Computed values

We ran PBEsol on HSE06 geometries on a Sr-site vacancy in tetragonal O₃SrTi (charge -1, spin 1/2, about C1 symmetry, nucleus: Sr with 12 O at 2.63 to 2.88 Å, 2.78 Å from the atom with the most spin) (remark: this charge is never the stable one; some of the distortion may be the host's own) and found that its ⁸⁷Sr quadrupole coupling e²Qq/h is 5.20 MHz and its net unpaired spin inside the atomic Voronoi polyhedron is -0.003 electrons.